First-principles data

We ran GGA-PBEsol on PtCu$_{3}$ intermetallic (space group #129) and found that its volume is 12.3 A^3/atom.
We ran GGA-PBEsol on NbTaInC (niobium tantalum indium carbide) (space group #164) (keeping the NbVInC lattice) and found that its K$_{0}$ is 255 GPa.
We ran HSE06+D3(BJ) on VS$_{3}$ (vanadium sulfide) (space group #63) (keeping the NbS$_{3}$ lattice) and found that its computed band-gap energy is 0.87 eV.
When Sc$_{4}$RhAg$_{3}$ intermetallic (space group #123) is calculated with PET-OMAD-S (machine-learned potential), the heat of formation is -0.47 eV/atom.
We ran r²SCAN on Mn$_{13}$Co$_{2}$ intermetallic (space group #12) (remark: doubtful) and found that its average distance from the Mn site to its 8 nearest neighbors is 2.653 Å.
When Pt$_{7}$Ni$_{3}$ intermetallic (space group #12) (nonmagnetic calculation) is calculated with GGA-PBEsol, the volume is 13.7 A^3/atom.
When C6H2B2Cl2O4 (space group P-1) (at 6 GPa) is calculated with HSE06+D3, the computed E$_{g}$^dir is 4.325 eV.
We ran SCAN on Zr6Si2BC (space group C2/m) (remark: doubtful: it includes the strain energy of another functional's geometry) and found that its heat of formation is -0.79 eV/atom.
We ran HSE on W$_{2}$Ru intermetallic (space group #164) (keeping the V$_{2}$Ru lattice) and found that its computed band-gap energy is 0.00 eV.
When Zr3Pt4P4 (space group I-42m) is calculated with PET-OMat-S (machine-learned potential), the heat of formation is -0.77 eV/atom.
When HfSnGe$_{2}$O$_{8}$ (space group #12) is calculated with GGA-PBEsol, the polycrystalline transverse sound velocity is 3.887 km s⁻¹ and the Θ$_{D}$ (elastic) is 582.6 K.
We ran r²SCAN+D3(BJ) on Mo2Re2S7Te (space group Pm) and found that its volume is 18.6 A^3/atom.
We ran N12 on ordered Mg$_{0.125}$Hg$_{0.875}$S$_{0.5}$Se$_{0.5}$ (space group #156) and found that its volume is 27.2 A^3/atom.
We ran DFT-LDA on Ni$_{2}$CuIn intermetallic (space group #225) and found that its computed band-gap energy is 0.00 eV.
When ordered CdW$_{0.5}$Mo$_{0.5}$N$_{2}$ (space group #187) (keeping the Zn$_{2}$WMoN$_{4}$ lattice) is calculated with HSE, the computed E$_{g}$^dir is 2.208 eV.
We ran HSE06+D3 on ordered GaTe$_{0.5}$Se$_{0.5}$ (space group #187) (P$\bar{6}$m2 configuration, 33% heteroatomic pairs) and found that its cell length a is 3.925 Å, its c-axis lattice parameter is 16.75 Å, its density is 5.141 g/cm3 and its mean NN distance is 2.507 Å.